First-principles data

Formula	Symmetry	Case	Functional	Remark	Result
amorphous SiO₂ with 4.1×10¹⁴ OH/cm²	-	reaction O-H* + SiHCl3 → O-SiCl3* + H2, 1.45 nm² periodic slab, gas held at 10 Pa	transition-state theory on ωB97M-V//r²SCAN+rVV10	r2SCAN+rVV10 missed its lab check on sticking probabilities; one patch of a glass that a learned potential made; the slab has a lower form; with estimated vibrations	log10 of the rate constant of the reaction from the adsorbed state in s⁻¹ (250 °C) -2.5
O_i in amorphous InGaZnO₄ generated with a cooling rate of 3 K/ps	-	at a site where it rests at charge 0 as a peroxide ion, with O bonded to Zn at 1.97 Å, Ga at 2.11 Å, In at 2.29 Å, and O bonded to Zn at 2.08 Å, Zn at 2.14 Å	DD-PBE0	a learned potential made the glass; not checked against measurements, and a related check on crystals missed; one site in one model; includes a lasting rearrangement of the glass	transition level below conduction band (0/-2) 1.45 eV; transition level above valence band (0/-2) 2.07 eV
HfO₂	-	oxygen recoil atom, monoclinic baddeleyite structure, axes a < b < c, β = 99°, bonded to 4 Hf, 192-atom cell at 0 K, kicked along [-1 0.34 0.28], 20° from pointing at a bonded neighbour, on a line that passes 0.7 Å from the Hf atom 2.0 Å ahead, one trajectory after a recoil of 29.7 eV	r²SCAN molecular dynamics	the pseudopotentials are a few % off in the closest collision	distance of the struck atom from its site (at 3.01 fs) 0.56 Å; distance of the struck atom from its site (at 3.65 fs) 0.67 Å; distance of the struck atom from its site (at 5.89 fs) 0.98 Å; distance of the struck atom from its site (at 8.82 fs) 1.13 Å; distance of the struck atom from its site (at 12.27 fs) 1.21 Å; distance of the struck atom from its site (at 18.48 fs) 1.42 Å
Al2O3	R-3c	corundum-type structure, in uniaxial strain normal to (10-10), lateral lattice held	GGA-PBEsol	-	true tensile stress (at 14.4% tensile strain) 36.6 GPa; true tensile stress (at 15% tensile strain) 36.3 GPa; true tensile stress (at 15.8% tensile strain) 35.5 GPa; true tensile stress (at 16.5% tensile strain) 35.1 GPa; true tensile stress (at 18% tensile strain) 33.3 GPa
bare Ru(0001) slab	-	reaction [C2F3O2]* + HfCl4 → Cl* + [C2F3O2]HfCl3* at a full inhibitor layer of CF3COOH (bound by CF3COOH → C2O2F3* + ½ H2; 6.3 per nm²), less one molecule per cell,, 1.57 nm² periodic slab, gas held at 10 Pa	transition-state theory on rev-vdW-DF2//r²SCAN+rVV10	not checked against measurements; from a constrained structure, not a true saddle; the top may be a constrained point on the way into the layer; with estimated vibrations	log10 of the rate constant of the reaction from the adsorbed state in s⁻¹ (250 °C) 0.5